Simulation summary

Crystal, Symmetry, Case, Method, Remark, Result
amorphous In-Ga-Zn oxide (In:Ga:Zn = 3:1:1), -, "In atom (bonded to 6 O; 3.89 Å from the defect) at an O vacancy (charge +2; the missing O was bonded to 3 In; nearest metals In at 2.1 Å, In at 2.2 Å, In at 2.3 Å, In at 3.2 Å and In at 3.3 Å)", r2SCAN, "not checked against measurements; a learned potential made the glass; without the cell's charged background, about 0.2 eV higher per unit of positive charge; with the core hole its sign may differ", initial-state indium 1s core-electron binding energy minus its mean value in the film without defects 0.26 eV; initial-state indium 1s core-electron binding energy minus that of the same atom without the defect 0.42 eV
pseudomorphic Rh overlayer on Cu(111), -, 1 ML coverage, r2SCAN+rVV10, -, surface work function 5.59 eV; nearest-neighbour distance between first-layer atoms and substrate Cu atoms 2.61 Å; net Bader charge per atom of the first layer -0.11 e; magnitude of the Hirshfeld spin population N↑ − N↓ per atom in the top layer 0.65 Bohr magnetons; d-band center of the top layer relative to the Fermi level -2.09 eV
H₂* dissociation to 2 H* on SiCl/Mo(321) at a coverage of 5.4 SiCl/nm², -, simulation cell of 1.11 nm² in the surface plane, rev-vdW-DF2, this method missed its lab check on clean surfaces' barriers; an adsorbed state may be short-lived; the layer is metastable, activation barrier for the back reaction starting from separately adsorbed products 0.98 eV
TaN, No. 189, "interstitial fluorine atom, F₂ partial pressure of 1 bar, provided no compound precipitates", PBEsol on rescaled r2SCAN geometries, "not checked against measurements; beyond the dilute limit, so only a formal value", log₁₀ solubility of F (F/host atomic ratio) at 100 °C 4.9; log₁₀ solubility of F (F/host atomic ratio) at 400 °C 0.5; log₁₀ solubility of F (F/host atomic ratio) at 800 °C -1.6
gaseous SnMe3I, -, name: iodotrimethyltin, ωB97X-D3(BJ), -, Hirshfeld charge of the tin atom 0.48 e; Hirshfeld charge per methyl ligand -0.09 e; Hirshfeld charge of the iodine atom -0.20 e
displacement of H₂O from [Fe(NH₃)₃(H₂O)₃]³⁺ by NH₃ to form [Fe(NH₃)₄(H₂O)₂]³⁺ in aqueous solution, -, -, ωB97M-V/SMD//B3LYP-D4 with no outer waters, this method missed its lab check; the method's mean absolute error on like measurements is 8.1 log units, log10 of the stability constant at 25 °C 4.4; standard Gibbs energy of reaction (ΔrG°) at 25 °C -25.3 kJ mol⁻¹
Ir, No. 225, "kink on the close-packed B-type step (triangular microfacet) on the (111) surface, derived from the unreconstructed high-index (13 15 7) face with one kink every 9.5 Å and 7.8 Å wide terraces", LDA on rescaled PBEsol geometries, the same calculation in r2SCAN+rVV10 missed its lab check; not converged with the slab's thickness or the k-mesh, "energy cost of forming a single kink 365 meV; mean thermal kink spacing x0 (independent-kink estimate, 25 °C) 200000 nm; mean thermal kink spacing x0 (independent-kink estimate, 200 °C) 1000 nm; mean thermal kink spacing x0 (independent-kink estimate, 400 °C) 74 nm"
gaseous RhF3⁺, -, "doublet, cation of: rhodium trifluoride", ωB97M-V//ωB97X-D3(BJ), a ground state's spin is unsure, electronic energy of the S = 3/2 state relative to the S = 1/2 state 0.04 eV
"polar orthorhombic (Pca21) HfO2 with Gd on 6.25% of the cation sites, Ce on 3.12% of the cation sites and compensating vacancies on 1.56% of the O sites", -, "stress-free, one quasi-random Hf29Gd2CeO63 cell", r2SCAN+rVV10, -, "average clamped static dielectric constant 21.9; low-frequency dielectric constant along [100], the long axis, at constant strain 19.4; constant-strain static dielectric constant, b-axis component 23.1; static dielectric constant along the polar c axis at fixed strain 23.1"
gaseous MoOCl4, -, 10 Pa in N₂ diluent (100 Pa), CCSD(T)//PBE0-D3(BJ), not checked against measurements, log10 of the fraction of formula units in monomeric form at equilibrium at 100 °C 0.0; log10 of the fraction of formula units in monomeric form at equilibrium at 200 °C 0.0; log10 of the fraction of formula units in monomeric form at equilibrium at 300 °C 0.0; log10 of the fraction of formula units in monomeric form at equilibrium at 400 °C 0.0
CH₂CHCHC adsorbed on the Ru (10-11) facet, -, -, optB88-vdW//rev-vdW-DF2, the same calculation in rev-vdW-DF2 missed its lab check, "E_f (vs. CH₄(g), H₂(g)) 2.54 eV"
surface reaction cyclo[CH₂CH₂CH₂CHCH](ads) → cyclo[CH₂CH₂CHCHCH](ads) + H(ads) on RhAl(110) with mixed Al/Rh termination, -, -, RPBE//rev-vdW-DF2, not checked against measurements, reaction energy at infinite separation of the adsorbed species 0.26 eV
surface reaction CH₂CHCHCHCHCHCC_ads → CHCHCHCHCHCHCC_ads + H_ads on single-crystal Cu(111), -, -, r2SCAN+rVV10//rev-vdW-DF2, not checked against measurements, reaction energy at infinite separation of the adsorbed species 0.25 eV
"Al₂O₃(0001) (α phase, bare surface)", -, "etch step CCl4(g) → CCl3 (near the surface, with no covalent bond to it) + Cl (on 1 Al), where the CCl3 is held as a cation (CCl4 breaking its C-Cl bond), lateral cell area of 1.37 nm²", r2SCAN+rVV10, -, QTAIM charge of the reacting O atom in the transition state -1.71 e; QTAIM charge of the reacting Al atom in the transition state 2.56 e; QTAIM charge of the reacting C atom in the transition state 0.49 e; QTAIM charge of the reacting Cl atom in the transition state -0.75 e
quartz (SiO₂), No. 154, "interstitial hydrogen atom next to tin replacing silicon, charge +1, atom: O with 1 H at 1.00 Å, 1 Si at 1.71 Å and 1 Sn at 2.09 Å, 1.0 Å from the defect", r2SCAN ΔSCF, such values missed their lab check, O 1s core-level shift relative to the perfect crystal 3.04 eV; initial-state contribution to the O 1s core-level shift relative to the perfect crystal 3.27 eV; final-state contribution to the O 1s core-level shift relative to the perfect crystal -0.23 eV
"F-doped amorphous In-Zn-O (one F_O, In:Zn = 1:3)", -, "at EF = E_CBM, against ½F₂ and ½O₂", DD-PBE0, a learned potential made the glass; not checked against measurements; some sites trap no further electrons, σ of the defect formation energy E^f over all sampled sites for q = +1 0.36 eV
β-Si₃N₄, -, "hydrogen replacing nitrogen, Wyckoff position 2c, coordinated by 3 Si at an average distance of 1.73 Å", DD-RSH-CAM, -, "nearest-neighbor H-Si distance (charge state -3) 1.52 Å; Δr(H) from the lattice site, q = -3 1.43 Å; nearest-neighbor H-Si distance (charge state -4) 1.53 Å; Δr(H) from the lattice site, q = -4 1.41 Å"
amorphous In-Zn-O with In:Zn = 1:1, -, "In atom (neighbours O at 2.10, 2.11, 2.13, 2.32 and 2.53 Å; nearest metal Zn at 3.10 Å; 2.11 Å from the defect) at an O vacancy (charge +1; the missing O was bonded to 1 In and 2 Zn; nearest metals Zn at 1.7 Å, Zn at 1.9 Å, In at 2.1 Å, Zn at 3.4 Å and Zn at 3.5 Å)", r2SCAN, not checked against measurements; a learned potential made the glass; this method's Ga and In couplings were 30 to 70% too small in two measured radicals; the isotropic part lacks core polarization; this form is never the stable one in HSE06, ¹¹⁵In isotropic hyperfine coupling constant 296 MHz; ¹¹⁵In HFCC (smallest-magnitude principal component) 269 MHz; intermediate-magnitude principal value of the ¹¹⁵In hyperfine tensor 270 MHz; principal value of A(¹¹⁵In) with the largest magnitude 349 MHz
gaseous CH3I, -, name: iodomethane, binary-encounter-Bethe (BEB) theory on Hartree-Fock orbitals with an ωB97M-V threshold, not checked against measurements, total ionization cross section at an incident electron energy of 70 eV 8.57 Å²; total ionization cross section at an incident electron energy of 100 eV 7.92 Å²; total ionization cross section at an incident electron energy of 200 eV 5.85 Å²; total ionization cross section at an incident electron energy of 500 eV 3.25 Å²; total ionization cross section at an incident electron energy of 1000 eV 1.93 Å²
Y adatom on free-standing graphene with a divacancy having 4 edge C atoms substituted by N, -, -, r2SCAN+rVV10, not checked against measurements; leaving the opening costs more, "permeation barrier across the sheet, referenced to the landing site 2.43 eV"
amorphous HfO2 with 6.7 OH per nm², -, "reaction imidazole → N2C3H3* + H* (by N-H scission), 1.19 nm² cell, gas at 10 Pa", transition-state theory on optB88-vdW//r2SCAN+rVV10, "r2SCAN+rVV10 missed its lab check on sticking probabilities; one patch of a glass that a learned potential made; the product can fall back, so it assumes a further step that takes 1 s; with estimated vibrations", "log10 of net reaction events per site per second at 150 °C, disregarding competing reactions -7.8; log10 of net reaction events per site per second at 250 °C, disregarding competing reactions -6.6; log10 of net reaction events per site per second at 350 °C, disregarding competing reactions -7.3; log10 of net reaction events per site per second at 450 °C, disregarding competing reactions -8.2"
ZrCl₄ + AsH₃ dissociation channel of the isolated ZrCl₄(AsH₃) molecule, -, -, r2SCAN-D4//ωB97X-D3(BJ), not checked against measurements, D_0 0.25 eV
Co-doped polar orthorhombic ZrO₂ (Pca2₁) with Co on 3.12% of cation sites and charge-compensating vacancies on 1.56% of O sites, -, "zero stress, one Zr₃₁CoO₆₃ SQS supercell, best unconstrained minimum-energy path found for switching 32 f.u.", r2SCAN+rVV10, -, transition-state cell volume normalised by the number of cation sites 33.83 Å3; calculated energy gap (at the transition state) 2.31 eV
low-density amorphous InGaZnO₄ (4.75 g/cm³), -, "O atom (bonded to 1 In and 2 Zn; 2.72 Å from the defect) at an O vacancy holding one H (charge +1; as H on metal; the missing O was bonded to 3 In; nearest metals In at 2.2 Å, In at 2.2 Å, In at 3.0 Å, Zn at 3.2 Å and In at 3.7 Å)", r2SCAN, such values missed their lab check; a learned potential made the glass, C_Q(¹⁷O) 6.20 MHz; asymmetry parameter of the nuclear quadrupole interaction 0.13